Simulation summary

[DFT (r2SCAN)] AgMg₂Li (Fm3̄m), +0.75% uniaxial strain along [111]: calculated electronic band gap = 0.00 eV
[rSCAN] Zr₄CAs₄ (I4/mmm): calculated electronic band gap = 0.00 eV